Task: estimate the SevenNet-l3i5 (machine-learned potential) result for CdMgAsO4F (space group C2/c).
Answer: E_form -1.90 eV/atom